Simulation summary

With DFT-r2SCAN, we obtain for VInO$_{4}$ (space group I4$_{1}$/amd) a ∂E$_{g}$/∂p of 22.4 meV/GPa, a computed band gap volume deformation potential of -3.76 eV, a computed volume deformation potential of the minimum direct band gap of -3.76 eV and a modulus of hydrostatic compression of 168 GPa. In experiments on VInO4 (CrVO4-type, Cmcm), the bulk modulus is 69 GPa. In experiments on VInO4 (phase II), the pressure slope of the gap is 13.5 meV/GPa (optical absorption). With r2SCAN+rVV10, we obtain for C$_{5}$H$_{9}$NO$_{6}$S (space group P-1) a ∂E$_{g}$/∂p of -117 meV/GPa, a computed band gap volume deformation potential of 1.63 eV, a computed volume deformation potential of the minimum direct band gap of 0.97 eV and a modulus of hydrostatic compression of 13.8 GPa. With r2SCAN+U+rVV10, we obtain for MnCs$_{2}$Cl$_{4}$F$_{2}$ (space group I4/mmm) a ∂E$_{g}$/∂p of -78.6 meV/GPa, a computed band gap volume deformation potential of 1.23 eV, a computed volume deformation potential of the minimum direct band gap of 1.23 eV, a logarithmic volume derivative of the magnetic moment of 0.09 and a modulus of hydrostatic compression of 15.7 GPa. Calculations on RbC6O2Br4 (space group P212121) with DFT-r2SCAN yield a ∂E$_{g}$/∂p of -35.9 meV/GPa, a computed band gap volume deformation potential of 0.29 eV, a computed volume deformation potential of the minimum direct band gap of 0.83 eV, a logarithmic volume derivative of the magnetic moment of 0.04 and a modulus of hydrostatic compression of 8.1 GPa. With r2SCAN+rVV10, we obtain for C₃H₂AgN₃O₃ (space group P2₁/c) a ∂E$_{g}$/∂p of -53.5 meV/GPa, a computed band gap volume deformation potential of 1.44 eV, a computed volume deformation potential of the minimum direct band gap of 2.03 eV and a modulus of hydrostatic compression of 26.9 GPa. With r2SCAN+rVV10, we obtain for PaBr$_{4}$ (space group I4$_{1}$/amd) a ∂E$_{g}$/∂p of -12.5 meV/GPa, a computed band gap volume deformation potential of 0.41 eV, a computed volume deformation potential of the minimum direct band gap of 0.33 eV, a logarithmic volume derivative of the magnetic moment of 0.16 and a modulus of hydrostatic compression of 33.0 GPa. Calculations on Cr$_{2}$Cs$_{3}$Br$_{9}$ (space group P6$_{3}$/mmc) with r2SCAN+U+rVV10 yield a ∂E$_{g}$/∂p of -50.2 meV/GPa, a computed band gap volume deformation potential of 0.77 eV, a computed volume deformation potential of the minimum direct band gap of 0.72 eV, a logarithmic volume derivative of the magnetic moment of 0.07 and a modulus of hydrostatic compression of 15.3 GPa. With r2SCAN+rVV10, we obtain for Tl$_{2}$O (space group R-3m) a ∂E$_{g}$/∂p of -84.3 meV/GPa, a computed band gap volume deformation potential of 2.30 eV, a computed volume deformation potential of the minimum direct band gap of 1.64 eV and a modulus of hydrostatic compression of 27.3 GPa.